Simulation summary

## ScRh6Ge4 (20-21) (P-6m2)
DFT (r2SCAN) results
surface energy γ: 1.65 J m-2

## Zr5CuBi3 (21-30) (P6_3/mcm)
r2SCAN+rVV10 results
surface energy γ: 1.43 J m-2

## tin diselenide (111) (Fdd2)
DFT (r2SCAN) results
surface energy γ: 0.12 J m-2

## NbCoB2 (110) (Pnma)
DFT (r2SCAN) results
surface energy γ: 3.15 J m-2

## Sr2Si5N8 (11-1) (Cc)
r2SCAN+rVV10 results
remark: may be polar
surface energy γ: 2.16 J m-2

## Nb6MoRu (112) (I4/mmm)
r2SCAN+rVV10 results
surface energy γ: 3.12 J m-2

## γ′-tetrairon nitride (111) (Pm-3m)
DFT (r2SCAN) results
surface energy γ: 2.11 J m-2

## Ti4MnBi2 (210) (I4/mcm)
r2SCAN+rVV10 results
surface energy γ: 1.47 J m-2

## HfGeTe3 (Pnma), (103) surface
r2SCAN+rVV10 results
surface energy γ: 0.20 J m-2

## Mg2HgCdSe4 (I-42m), (102) surface
r2SCAN+rVV10 results
surface energy γ: 0.51 J m-2

## AgCuIn2Te2Se2 (11-1) (C2)
r2SCAN+rVV10 results
remark: perhaps lowered by a distortion
surface energy γ: 0.43 J m-2

## CdZn2O3 (010) (Cmc2_1)
DFT (r2SCAN) results
surface energy γ: 1.02 J m-2

## A15 Nb3Si (Pm-3n), (211) surface
DFT (r2SCAN) results
surface energy γ: 2.11 J m-2

## Y2Ge2O7 (P21/c), (010) surface
DFT (r2SCAN) results
surface energy γ: 1.06 J m-2

## takedaite (calcium orthoborate), (0001)-oriented surface
DFT (r2SCAN) results
surface energy γ: 0.68 J m-2

## Ga2BP3O12 (0001) (P6_3/m)
DFT (r2SCAN) results
surface energy γ: 0.75 J m-2

## Mg3SeS2 (Cc), (33-1) surface
DFT (r2SCAN) results
surface energy γ: 0.63 J m-2

## AgMg2InTe4 (211) (I-42m)
DFT (r2SCAN) results
surface energy γ: 0.43 J m-2

## Cs2Pd3S4 (001) (Fmmm)
r2SCAN+rVV10 results
surface energy γ: 0.18 J m-2

## HfNi4P2 (211) (P4_2/mnm), spin-restricted
DFT (r2SCAN) results
surface energy γ: 1.83 J m-2

## BiInS2 (100) (P2_1/m)
r2SCAN+rVV10 results
surface energy γ: 0.38 J m-2

## Ca5Ag3 (I4/mcm), (102) surface
DFT (r2SCAN) results
surface energy γ: 0.60 J m-2

## ScTiGe4 (013) (Amm2)
DFT (r2SCAN) results
surface energy γ: 1.15 J m-2

## Ta4BeAl (221) (P4/mcc)
DFT (r2SCAN) results
surface energy γ: 3.02 J m-2